Calculated properties

Calculations on RbLiCl2 [P3121] (metal: Li, start: crystal) with r2SCAN yield a cathodic limit vs. Li of 0.00 V, a first-step Li uptake capacity of 0 mAh/g and a specific capacity for lithium removal in the first oxidation step of 109 mAh/g.